According to DFT-HSE06, Ca<sub>2</sub>AlCoO<sub>5</sub> (P1, no. 1) (remark: not the ground state; doubtful: it includes the strain energy of another functional's geometry) has a formation energy of -2.61 eV atom⁻¹.

According to r2SCAN+rVV10, CoFI (P2<sub>1</sub>/m, no. 11) has a theoretical density of 5.300 g/cm3, a mean NN distance of 2.214 Å, an a of 5.652 Å, a lattice parameter b of 3.722 Å, a lattice parameter c of 6.430 Å and a lattice parameter β (conventional cell) of 108.4 degrees.

At the r2SCAN+D3(BJ)-ATM level, NaBC (P6<sub>3</sub>/mmc, no. 194) ((0001) biaxial strain, ε = +1.5%) (remark: without LO-TO splitting) shows a highest Γ-point phonon frequency of 1015 cm-1.

According to DFT-r2SCAN, Pt<sub>5</sub>Tl (Cmmm, no. 65) (remark: without LO-TO splitting) has a highest Γ-point phonon frequency of 168 cm-1.